Within PBEsol, CNNb2Ta2 [Imm2, no. 44] is found to have a softest optical mode frequency at q = 0 (negative if unstable) of 126.0 cm⁻¹.

Ba3CaClSbTe2 [Immm, no. 71] was studied in mBEEF, where its directional harmonic mean hole mass ⟨1/m_h*⟩⁻¹ equals 0.470 m_0.

Within r2SCAN-L, TaRuNiCu [I-4m2] is found to have an average DOS within approximately ±0.2 eV of the Fermi level of 0.572 states/eV per atom and an average v_F of 4.088 10⁵ m/s.

AuPSr2 [Fm-3m, no. 225] was studied in r²SCAN, where its CBM effective mass equals 0.17 m_0.

AsGa2In3Sb4 [Imm2, no. 44] was studied in HSE06 (remark: doubtful: the gap is so narrow that the bands may be inverted), where its directional harmonic mean hole mass ⟨1/m_h*⟩⁻¹ equals 0.046 m_0.

MoS2 (molybdenum disulfide) [R-3m, no. 166] was studied in HSE06, where its average DOS within approximately ±0.4 eV of the Fermi level equals 0.321 states/eV per atom.

CGe4Si5 [I-4m2, no. 119] (strained +1.2% in shear between [110] and [001]) was studied in PET-OMAD-S (machine-learned potential), where its strain-induced change in total energy equals 0.490 meV/atom and its tangential stress equals 0.739 GPa.

Within HSE06, GaNb5 [P2/m, no. 10] is found to have a bulk modulus B of 177 GPa.

Within r²SCAN, AsBiFr4Sb4 [Fmm2, no. 42] is found to have a volume per atom of 51.4 A^3/atom.

K3Rb3SSe3Te2 [R3, no. 146] was studied in r2SCAN+D3(BJ)-ATM, where its formation energy equals -1.09 eV atom⁻¹.

Within rVV10, Te4VW [R3m, no. 160] is found to have a calculated bandgap of 0.00 eV.

Within evGW0@r2SCAN, B2NbO6Rb [R-3, no. 148] is found to have a calculated lowest direct band-gap energy E_dir of 4.668 eV.